DFT results

HISS predicts that LaMn2Sn2 (space group I4/mmm) has a calculated band gap of 0.00 eV.
PBEsol predicts that an atomically thin sheet of Ge$_{3}$S$_{4}$Se$_{2}$ (fixed Sn$_{3}$S$_{4}$Se$_{2}$ cell) has an electron affinity of 6.01 eV.
As measured, GaBr2 (phase not stated) at ambient pressure has a density of 3.471 g/cm³. r2SCAN+rVV10 gives gallium(II) bromide (GaBr$_{2}$) (space group C2/m) (3 GPa) a lattice constant a of 9.380 Å, a lattice constant b of 6.891 Å, a lattice constant c of 5.249 Å, a density of 4.610 g/cm³, a mean distance to the nearest neighbour of 2.351 Å and a shortest distance from Br to its first shell of neighbours of 2.303 Å.
rev-vdW-DF2 gives Hf$_{3}$RhMn$_{2}$Al$_{3}$ (space group P$\bar{6}$2m) a density of states within about 0.2 eV of the Fermi level of 0.823 states/eV per atom, a spin polarisation near the Fermi level of -5.17 % and a largest spin moment on one atom of 1.776 μB.
MACE-MPA-0 (machine-learned potential) gives Rh$_{3}$Ni$_{5}$ (space group I$\bar{4}$m2) a lowest optical phonon at the zone centre (negative if imaginary) of 121.3 cm⁻¹.
PBEsol predicts that Co$_{2}$PtTiSi$_{2}$ (space group P$\bar{4}$m2) has an energy of formation of -0.31 eV/atom.
HSE06 predicts that Sr4As2ClBr (space group P2/m) (P2/m order with 46% unlike pairs) has a lattice constant a of 7.763 Å, a lattice constant b of 4.536 Å, a lattice constant c of 7.857 Å, a density of 3.926 g/cm³ and a mean distance to the nearest neighbour of 3.124 Å.
r2SCAN50 gives hexagonal CuAgK2Te2 (space group P-6m2) a calculated smallest direct gap of 3.750 eV.